First-principles data

tetragonal ordered In₀.₂₅Ga₀.₇₅As [I-42m, tetragonal], temperature: 300; Boltzmann equation in PET-MAD, on a structure that the potential relaxed and DFT didn't; average lattice thermal conductivity at room temperature from the Boltzmann transport equation with a machine-learned potential: 19.15 W/(m K); κ_ph at room temperature along the most thermally conductive direction, from the BTE using a machine learning potential (MLP): 19.77 W/(m K); min. principal κ_L (300 K, BTE, MLIP): 17.91 W/(m K); max-to-min anisotropy ratio of the phonon thermal conductivity at room temperature from BTE calculations with a machine-learned force field: 1.10; isotropic average of κ_l at room temperature in the absence of isotopic disorder (MLFF-based Boltzmann transport calculation): 19.32 W/(m K); average phonon broadening relative to mode frequency at room temperature from the BTE with a machine-learning force field: 0.65 %